With r2SCAN on r2SCAN+rVV10 geometries, we obtain for Si on the Hf sublattice at the 180° domain boundary on (100) in polar orthorhombic Hf0.5Zr0.5O2 (Pca2_1, No. 29) (same tetragonal pattern in both domains, no polar-layer offset, cation species alternating by plane along [001], defect charge 0, site (0, 0, 0) of the nonpolar parent cell, wall area per defect 51 Å², wall moving by the shift-inside path (O stays within its cation tetrahedron)) (remark: not checked against measurements; the defect partly reverses its neighbours; the wall slides freely from some places; the fixed cell favours places midway through a step; depends on the cell's width) a highest overall climb for the wall to pass the defect (easier direction) of 0.581 eV and a highest overall climb for the wall to pass the defect (harder direction) of 0.594 eV.
With r2SCAN on r2SCAN+rVV10 geometries, we obtain for paired Sc_Al substituents at the 180° DW on (21-30) in wz-AlN (IDB* model, kink interval 2½ cells, step mechanism: kink motion, charge: 0, sites: (0.333, 0.667, 0) and (-0.333, 0.333, -0.5) in nonpolar parent cell coordinates, wall area per defect: 82 Å²) (remark: not checked against measurements) a highest overall climb for the wall to pass the defect (easier direction) of 1.216 eV, a highest overall climb for the wall to pass the defect (harder direction) of 1.216 eV and a barrier for the same area of wall without the defect of 1.027 eV.
Calculations on aluminum replacing hafnium paired with a vacancy of oxygen at the 180-degree domain wall on (010) in polar orthorhombic (Pca21) Hf0.5Zr0.5O2 (polar layers in register with no change of tetragonal pattern, alternating cation planes normal to c, complex with q = +1 at (0, 0, 0) and (-0.25, -0.25, 0.25) referred to the non-polar parent cell, O site in 3-fold coordination, domain boundary area of 53 Å² per complex, boundary moving while oxygen ions remain in their cation tetrahedra) with r2SCAN+rVV10 (remark: not checked against measurements; the wall slides freely from some places; only estimated from the clean wall's barrier; uncorrected for its images' field, which can attract the wall) yield a highest overall climb for the wall to pass the defect (easier direction) of 1.290 eV and a highest overall climb for the wall to pass the defect (harder direction) of 1.430 eV.
With PBEsol on r2SCAN+rVV10 geometries, we obtain for a vacancy of O at the head-to-tail 90° domain wall on (101) in tetragonal PbTiO3 (charge +2, defect at (0.5, 0, 0.5) of the non-polar parent's cell, one defect per 89 Å² of wall) (remark: not checked against measurements; the periodic cell distorts the wall's potential step; uncorrected for its images' field, which can attract the wall; a lower bound) a highest overall climb for the wall to pass the defect (easier direction) of 0.276 eV and a highest overall climb for the wall to pass the defect (harder direction) of 0.362 eV.
With HSE06 on r2SCAN+rVV10 geometries, we obtain for the B_Al–Sc_Al defect pair at the (21-30) 180° domain wall in wurtzite AlN (IDB* model, kink interval 2½ cells, step mechanism: kink motion, charge: 0, sites: (0.333, 0.667, 0) and (-0.333, 0.333, -0.5) in nonpolar parent cell coordinates, wall area per defect: 82 Å²) (remark: not checked against measurements) a highest overall climb for the wall to pass the defect (easier direction) of 1.170 eV, a highest overall climb for the wall to pass the defect (harder direction) of 1.305 eV and a barrier for the same area of wall without the defect of 1.011 eV.
Calculations on Al in place of Hf at the 180° domain wall on (100) in polar orthorhombic (Pca21) HfO2 (with the tetragonal pattern kept and the polar layers in register, charge -1, defect at (0.5, 0, 0.5) of the non-polar parent's cell, one defect per 51 Å² of wall, wall moving with oxygen staying in its cation tetrahedron) with HSE06 on r2SCAN+rVV10 geometries (remark: not checked against measurements; the wall slides freely from some places; the fixed cell favours places midway through a step; depends on the cell's width; uncorrected for its images' field, which can attract the wall) yield a highest overall climb for the wall to pass the defect (easier direction) of 0.789 eV and a highest overall climb for the wall to pass the defect (harder direction) of 0.792 eV.
Calculations on yttrium replacing hafnium paired with a vacancy of oxygen at the 180-degree domain wall on (110) in polar orthorhombic (Pca21) Hf0.5Zr0.5O2 (with the tetragonal pattern reversed and the polar layers in register, cations ordered in planes that alternate along c, charge +1, defect at (0, 0, 0) and (0.25, -0.25, -0.25) of the non-polar parent's cell, 3-fold O site, one defect per 74 Å² of wall, wall moving with oxygen crossing the cation plane) with r2SCAN on r2SCAN+rVV10 geometries (remark: not checked against measurements; the defect changes its form as the wall passes; a layer can be half reversed, so the wall's places are only nominal; the wall slides freely from some places; depends on the cell's width; uncorrected for its images' field, which can attract the wall) yield a highest overall climb for the wall to pass the defect (easier direction) of 1.082 eV and a highest overall climb for the wall to pass the defect (harder direction) of 1.341 eV.
Calculations on a vacancy of O at the head-to-tail 90° domain wall on (011) in polar orthorhombic (Pca21) HfO2 (a twin that exchanges b and c, by the operation (a,c,b), charge 0, defect at (0.25, 0.75, 0.75) of the non-polar parent's cell, 3-fold O site, one defect per 74 Å² of wall, wall moving with oxygen staying in its cation tetrahedron) with r2SCAN+rVV10 (remark: not checked against measurements; the wall slides freely from some places) yield a highest overall climb for the wall to pass the defect (easier direction) of 0.340 eV and a highest overall climb for the wall to pass the defect (harder direction) of 0.341 eV.
Calculations on the N_O defect at the head-to-tail 90° (011) domain wall in Pca21 HfO2 (a twin that exchanges b and c, by the operation (a,c,b), charge -1, defect at (0.25, 0.75, 0.25) of the non-polar parent's cell, O site 3-fold in one domain and 4-fold in the other, one defect per 74 Å² of wall, wall moving with oxygen staying in its cation tetrahedron) with PBEsol on r2SCAN+rVV10 geometries (remark: not checked against measurements; the periodic cell distorts the wall's potential step; the wall slides freely from some places; uncorrected for its images' field, which can attract the wall) yield a highest overall climb for the wall to pass the defect (easier direction) of 0.141 eV and a highest overall climb for the wall to pass the defect (harder direction) of 0.564 eV.
Calculations on paired Sc_Ga substituents at the 180° DW on (10-10) in wz-GaN (IDB* zigzag wall, q = 0, defect sites (0.333, 0.667, 0) and (-0.333, 0.333, -0.5) in the paraelectric reference cell, 99 Å² of wall per defect, wall kept planar as it moves) with HSE06 on r2SCAN+rVV10 geometries (remark: not checked against measurements) yield a highest overall climb for the wall to pass the defect (easier direction) of 3.644 eV, a highest overall climb for the wall to pass the defect (harder direction) of 3.670 eV and a barrier for the same area of wall without the defect of 3.425 eV.
Calculations on N on the O sublattice at the 180° domain boundary on (010) in polar orthorhombic Hf0.5Zr0.5O2 (Pca2_1, No. 29) (with the tetragonal pattern kept and the polar layers in register, cations ordered in planes that alternate along c, at +1% biaxial strain across the polar axis, charge -1, defect at (0.25, 0.75, 0.25) of the non-polar parent's cell, 3-fold O site, one defect per 53 Å² of wall, wall moving with oxygen staying in its cation tetrahedron) with LDA on r2SCAN+rVV10 geometries (remark: not checked against measurements; the wall slides freely from some places; uncorrected for its images' field, which can attract the wall) yield a highest overall climb for the wall to pass the defect (easier direction) of 0.392 eV and a highest overall climb for the wall to pass the defect (harder direction) of 0.403 eV.
With r2SCAN on r2SCAN+rVV10 geometries, we obtain for the B_Ga–Sc_Ga defect pair at the (10-10) 180° domain wall in wurtzite GaN (IDB* zigzag wall, q = 0, defect sites (0.333, 0.667, 0) and (-0.333, 0.333, -0.5) in the paraelectric reference cell, 99 Å² of wall per defect, wall kept planar as it moves) (remark: not checked against measurements) a highest overall climb for the wall to pass the defect (easier direction) of 3.620 eV, a highest overall climb for the wall to pass the defect (harder direction) of 3.697 eV and a barrier for the same area of wall without the defect of 3.418 eV.